Computed values

Crystal	Method	Smallest bond length between Si of the adsorbate and Nb of the surface [Å]	r$_{max}$(F–Si), adsorbate-internal bonds [Å]
SiF$_3$ on Si-terminated NbSi$_2$(10-12)	rev-vdW-DF2	2.65	1.62